Ti2TaCo7Pt2 in P2/m, Rh_Co (next to 8 Co, 2 Ta and 2 Ti), sublattice concentration 1/14 by SevenNet-l3i5 (machine-learned potential) => energy of substitution -0.30 eV
In3AlPAs3 in Pm, Sn substituting for Al, 1 in 4 by SOGGA (remark: doubtful: it includes the strain energy of another functional's geometry) => energy of substitution 1.07 eV
chalcopyrite CuAlSe2 in I-42d, As substituting for Cu, 1 in 10 by HSE06 => energy of substitution 2.94 eV
HfCoSi in Pnma, Mo_Co, sublattice concentration 1/8 by PBEsol => energy of substitution 1.54 eV
Sc2Se2Te in Immm, Sb_Te, sublattice concentration 1/9 by r²SCAN => energy of substitution 1.78 eV
Ni2Ge in P6_3/mmc, Sb_Ge, sublattice concentration 1/12 by SCAN (remark: doubtful: it includes the strain energy of another functional's geometry) => energy of substitution 0.91 eV
Au4InSn2 in Pbam, Ag_Au (next to 2 Au, 2 In and 3 Sn), sublattice concentration 1/16 by r²SCAN+D3(BJ) => energy of substitution 0.47 eV
TiMoCN in P-3m1, Zr_Ti (next to 6 N), sublattice concentration 1/8 by PBEsol => energy of substitution 0.55 eV
Mn3ZnC in Pm-3m, Ga_Zn, sublattice concentration 1/7 by MACE-MPA-0 (machine-learned potential) => energy of substitution -0.66 eV
YB4 in P4/mbm, Ag substituting for Y, 1 in 8 by r²SCAN+SOC => energy of substitution 4.88 eV
In5AlP4Sb2 in P1, As_P (site 2 of 4), sublattice concentration 1/8 by PBEsol => energy of substitution 0.03 eV
NbIr in P4/mmm, Ta_Ir, sublattice concentration 1/16 by PBEsol (remark: doubtful) => energy of substitution 1.44 eV